CsCl-type ScIr, (111) slab, terminated by a half layer of Ir over Sc; r2SCAN; work function: 3.79 eV
cubic SrVO3 (Pm-3m), (100) surface, ending in SrO over VO2; r2SCAN; work function: 1.83 eV
monoclinic scandium bismuth telluride (Sc6Bi5Te) (C2/m, #12), (010) slab, terminated by Sc2Bi2 over Sc2Bi2; r2SCAN+rVV10; work function: 3.97 eV
Th2Zn17-type Y2Co17, (11-20) slab, terminated by Y2Co5 over 2 Co; r2SCAN; work function: 3.71 eV
tetragonal MnIr4 intermetallic (I4/m, #87), (110) slab, terminated by Mn over Ir; r2SCAN; work function: 4.00 eV
cubic manganese iron boride (Mn2Fe21B6) (Fm-3m, #225), (110) slab, terminated by Fe over 4 Fe; r2SCAN; work function: 4.24 eV
triclinic vanadium sulfide (V7S8) (P-1, #2), (110) slab, terminated by V over 2 S, V, VS2 and 2 V; r2SCAN; work function: 3.63 eV
CsCl-type MgAu, (110) slab, terminated by MgAu over MgAu; r2SCAN; work function: 4.10 eV
Ti8Al4CO3 (P-3m1), (10-10) surface, ending in 2 Al (out of Ti4Al2) over 4 Ti (out of Ti4Al2) and CO3; r2SCAN; work function: 3.73 eV
Y2CoGa8 (P4/mmm), (101) surface, ending in Ga over Y; r2SCAN; work function: 3.40 eV
orthorhombic YScNi2Al intermetallic (Imm2, #44), (101) slab, terminated by Al over Sc; r2SCAN; work function: 3.89 eV
tetragonal PrOsPO (P4/nmm, #129), (001) slab, terminated by Pr over 2 O; r2SCAN; work function: 3.57 eV